Calculated properties

With r2SCAN molecular dynamics, we obtain for one impact of a neutral 35 eV Ar atom on bare amorphous Al2O3 (incident along the normal, aimed at a point 0.1 Å from the highest atom, which is O, on a line that passes 0.10 Å from O at the top and 1.49 Å from Al 0.5 Å below the top, slab at 0 K) (remark: not checked against measurements; one trajectory, not a mean; a learned potential made the glass) a number of the slab's bonds left broken (between the atoms that remain, after relaxing) of 5 and a number of new bonds in the slab (between the atoms that remain, after relaxing) of 7. Calculations on one impact of a neutral 15 eV Ar atom on initially bare Si(100), with buckled dimers (p(2×2)), after adding 10.2 Cl per nm² (incident along the normal, aimed at a point 0.1 Å from the middle of the widest gap between the top atoms, on a line that passes 0.29 Å from Cl 1.1 Å below the top and 0.60 Å from Si 3.0 Å below the top, slab at 0 K) with r2SCAN molecular dynamics (remark: not checked against measurements; one trajectory, not a mean) yield a number of the slab's bonds left broken (between the atoms that remain, after relaxing) of 2 and a number of new bonds in the slab (between the atoms that remain, after relaxing) of 2. Calculations on one impact of a neutral 35 eV Ar atom on amorphous SiO2 with 4.1 Si-CH3 per nm² (incident along the normal, on a line that passes 0.98 Å from H 1.2 Å above the top and 1.54 Å from H 1.4 Å above the top, slab at 0 K) with r2SCAN molecular dynamics (remark: not checked against measurements; a longer run might end differently; one trajectory, not a mean; a learned potential made the glass) yield a number of the slab's bonds left broken of 0.00.